Calculated properties

* RbK4IO6 (Cm, No. 8): r²SCAN formation energy -1.35 eV/atom
* KAgSe (P63/mmc, No. 194): r²SCAN formation energy -0.82 eV/atom
* Zr7Ta3N5 (Amm2, No. 38): r²SCAN formation energy -1.24 eV/atom
* Cs2NaScH6 (Fm-3m): r²SCAN formation energy -0.38 eV/atom
* Mn2VO4 (Fd-3m, No. 227): r²SCAN formation energy -2.21 eV/atom
* Ba2RhIrN2 (P4/mmm): r²SCAN formation energy -0.68 eV/atom
* Fe2OCl2 (Fddd): PBE+U formation energy -1.34 eV/atom
* ZrBe2Si2 (P4/mmm), no spin: r²SCAN formation energy -0.17 eV/atom
* ZrAs2O6F2 (P-3, No. 147): r²SCAN formation energy -2.21 eV/atom
* NaGeB3 (Cm, No. 8): r²SCAN formation energy -0.11 eV/atom
* AgVF7 (P21/m, No. 11): r2SCAN+U formation energy -2.26 eV/atom
* Li4Mg4Ge3 (P-3m1): r²SCAN formation energy -0.36 eV/atom
* CsCl2 (I4/mmm): r2SCAN+rVV10 formation energy -1.64 eV/atom
* Lu3SbN (I41/amd, No. 141): r²SCAN formation energy -1.22 eV/atom
* PaNiPt2 (Pnma), no spin: r²SCAN formation energy -0.86 eV/atom
* LuAsO4 (I41/a, No. 88): HSE06 formation energy -2.44 eV/atom